Calculated properties

r2SCAN+rVV10 predicts that a surface Co atom (bonded to 9 Co, and to Cl and Al of the adsorbate; level with the adsorbate-free surface's top heavy atom) beside intact adsorbed AlMe2Cl on adsorbate-free Co (0001) facet (surface coverage 1.19 nm⁻²) (remark: partly dissociated, with a bond stretched by over 18%; at best metastable, as a reacted form is lower) has a minimum Co–Co bond length of 2.40 angstrom, a max. Co-Co bond distance of 2.55 angstrom, a Co–Cl(ads) bond length of 2.46 angstrom and a Co–Al(ads) bond length of 2.48 angstrom.